Simulation summary

r2SCAN+U gives Rb₃CoF₆ (rubidium hexafluorocobaltate(III)) in C2/m a Bader volume averaged over Rb sites of 25.9 Å3, a Bader volume averaged over Co sites of 7.2 Å3 and a Bader volume averaged over F sites of 16.2 Å3.

r2SCAN+rVV10 predicts that HgH₂F₃ in P2₁/m has a Bader volume averaged over Hg sites of 21.0 Å3, a Bader volume averaged over H sites of 0.9 Å3 and a Bader volume averaged over F sites of 15.8 Å3.

r²SCAN gives Ca₂Pt₂Au in Immm a Bader volume averaged over Ca sites of 13.5 Å3, a Bader volume averaged over Pt sites of 26.9 Å3 and a Bader volume averaged over Au sites of 26.4 Å3.

r²SCAN predicts that Mo₂Fe₃B₂ in Cmmm has a Bader volume averaged over Mo sites of 12.9 Å3, a Bader volume averaged over Fe sites of 12.2 Å3 and a Bader volume averaged over B sites of 7.7 Å3.

r2SCAN+rVV10 predicts that NH4BeF3 in P21/c has a Bader volume averaged over N sites of 15.9 Å3, a Bader volume averaged over H sites of 2.5 Å3, a Bader volume averaged over Be sites of 1.3 Å3 and a Bader volume averaged over F sites of 16.2 Å3.

r²SCAN gives GeO₂ (germanium oxide) in Pbcn a Bader volume averaged over Ge sites of 6.0 Å3 and a Bader volume averaged over O sites of 10.9 Å3.

r²SCAN gives Y₂Pd₄Zn₃ in Cmce a Bader volume averaged over Y sites of 15.3 Å3, a Bader volume averaged over Pd sites of 21.3 Å3 and a Bader volume averaged over Zn sites of 14.0 Å3.

r2SCAN+rVV10 gives C10H18P2Pb in C2/c a Bader volume averaged over Pb sites of 32.6 Å3, a Bader volume averaged over C sites of 9.4 Å3, a Bader volume averaged over P sites of 22.8 Å3 and a Bader volume averaged over H sites of 6.9 Å3.

r²SCAN gives ZnAl₁₄Si in Amm2 a Bader volume averaged over Zn sites of 16.5 Å3, a Bader volume averaged over Al sites of 15.2 Å3 and a Bader volume averaged over Si sites of 22.7 Å3.

r²SCAN gives Ag5ScF8 in C2 a Bader volume averaged over Ag sites of 18.5 Å3, a Bader volume averaged over Sc sites of 8.1 Å3 and a Bader volume averaged over F sites of 13.0 Å3.

r²SCAN predicts that LaRh₃BP in Cmcm has a Bader volume averaged over La sites of 20.5 Å3, a Bader volume averaged over Rh sites of 18.1 Å3, a Bader volume averaged over B sites of 7.4 Å3 and a Bader volume averaged over P sites of 15.7 Å3.

r²SCAN gives Sc₃Zr₃CuTe₂ in P-62m a Bader volume averaged over Sc sites of 13.6 Å3, a Bader volume averaged over Zr sites of 21.3 Å3, a Bader volume averaged over Cu sites of 24.0 Å3 and a Bader volume averaged over Te sites of 34.6 Å3.

r²SCAN predicts that Y₃Pt₇Au₂ in R-3m has a Bader volume averaged over Y sites of 15.1 Å3, a Bader volume averaged over Pt sites of 20.1 Å3 and a Bader volume averaged over Au sites of 19.7 Å3.

r2SCAN+U predicts that Ni2O(PO4) in Pnma has a Bader volume averaged over Ni sites of 8.4 Å3, a Bader volume averaged over P sites of 2.8 Å3 and a Bader volume averaged over O sites of 12.6 Å3.

r²SCAN predicts that Pt₃B in P222₁ has a Bader volume averaged over Pt sites of 16.5 Å3 and a Bader volume averaged over B sites of 5.6 Å3.

r²SCAN gives BaGe3 in I4/mmm a Bader volume averaged over Ba sites of 27.2 Å3 and a Bader volume averaged over Ge sites of 23.8 Å3.

r²SCAN gives Sr₃ZnAl₃ in C2/m a Bader volume averaged over Sr sites of 22.9 Å3, a Bader volume averaged over Zn sites of 29.5 Å3 and a Bader volume averaged over Al sites of 35.6 Å3.

r2SCAN+rVV10 predicts that InCrS₃ in P2₁/m has a Bader volume averaged over In sites of 16.2 Å3, a Bader volume averaged over Cr sites of 9.8 Å3 and a Bader volume averaged over S sites of 24.8 Å3.

r2SCAN+rVV10 gives Cs₆H₂BrF₃ in C2/m a Bader volume averaged over Cs sites of 38.8 Å3, a Bader volume averaged over H sites of 22.2 Å3, a Bader volume averaged over Br sites of 42.2 Å3 and a Bader volume averaged over F sites of 18.7 Å3.

r2SCAN+rVV10 predicts that La6RhBr10 in P-1 has a Bader volume averaged over La sites of 24.1 Å3, a Bader volume averaged over Rh sites of 36.3 Å3 and a Bader volume averaged over Br sites of 40.7 Å3.

r2SCAN+rVV10 gives Nd3Au3Bi4 in I-43d a Bader volume averaged over Nd sites of 21.0 Å3, a Bader volume averaged over Au sites of 25.9 Å3 and a Bader volume averaged over Bi sites of 31.4 Å3.

r2SCAN+U gives CsTl₂UCl₆ in R3 a Bader volume averaged over Cs sites of 39.2 Å3, a Bader volume averaged over Tl sites of 33.9 Å3, a Bader volume averaged over U sites of 22.3 Å3 and a Bader volume averaged over Cl sites of 36.3 Å3.

r²SCAN predicts that V₂N (divanadium nitride) in Pbcn has a Bader volume averaged over V sites of 10.7 Å3 and a Bader volume averaged over N sites of 9.5 Å3.

r²SCAN gives Ca5Pt2Sb in I4/mcm a Bader volume averaged over Ca sites of 16.2 Å3, a Bader volume averaged over Pt sites of 40.6 Å3 and a Bader volume averaged over Sb sites of 57.9 Å3.